Simulation summary

Q: What does PBEsol give for Al4Zr2C5 (R-3m) (ε_biax = -1.5% in the (10-10) plane)?
A: The density of states within about 0.4 eV of the Fermi level is 0.175 states/eV per atom, the energy relative to the unstrained cell is 7.073 meV/atom and the mean in-plane stress, positive in tension is -6.407 GPa.